First-principles data

Within r2SCAN, NiSi2AsP2 (Imm2) is found to have a formation energy of -0.24 eV/atom.
Within r2SCAN+rVV10, Li2HgSiTe4 (I-4) is found to have a formation energy of -0.52 eV/atom.
Within PBEsol, the Y-Mg-Pt compound YMg5Pt (P4/mmm) is found to have a formation energy of -0.32 eV/atom.
YZn3P3 (yttrium zinc phosphide) (P6_3/mmc) was studied in r2SCAN, where its formation energy equals -0.75 eV/atom.
TlHS (I4/m) was studied in HSE06, where its formation energy equals -0.25 eV/atom.
NaLiBeF4 (R-3) was studied in r2SCAN, where its formation energy equals -3.27 eV/atom.
Li2CaSi2 (lithium calcium silicide) (I4/mmm) was studied in r2SCAN, where its formation energy equals -0.37 eV/atom.
Within r2SCAN+rVV10, CsCaAlTe3 (Cmcm) is found to have a formation energy of -1.28 eV/atom.
Within r2SCAN, KYOsH6 (potassium yttrium osmium hydride) (F-43m) is found to have a formation energy of -0.49 eV/atom.
Within PBE, the Ta-W-Re-Ru compound Ta3W5ReRu (P4mm) is found to have a formation energy of -0.16 eV/atom.
Within r2SCAN, Cs8Hf4AsF21 (P321) is found to have a formation energy of -3.47 eV/atom.
Ta2CAs (P6_3/mmc) was studied in PBEsol, where its formation energy equals -0.67 eV/atom.
AgGdTe2 (silver gadolinium telluride) (P3m1) was studied in r2SCAN, where its formation energy equals -1.06 eV/atom.
AgSeS (Pmn2_1) was studied in PBEsol, where its formation energy equals -0.04 eV/atom.
Al3B4N (Cm) was studied in r2SCAN, where its formation energy equals -0.36 eV/atom.
Sr5Ag6Te2 (strontium silver telluride) (R-3m) was studied in r2SCAN+rVV10, where its formation energy equals -0.77 eV/atom.